First-principles data

- clean copper (111) versus OH-terminated amorphous SiO₂ (4.1 OH/nm²), initial uptake of MoCl5 after the inhibitor (dimethylamino)trimethylsilane (100 Pa; a layer with a one-molecule gap in each cell wherever it stays), precursor at 10 Pa: transition-state theory on rev-vdW-DF2//r2SCAN+rVV10 (no better than guessing on published processes) (remark: this method missed its lab check on sticking probabilities; first steps on ideal surfaces, not a film's selectivity; one patch of a glass that a learned potential made; the slab has a lower form; this approach missed its lab check on selectivity) lg of the substrate-to-substrate uptake rate ratio, Cu(111) divided by SiO₂, T = 250 °C 8.4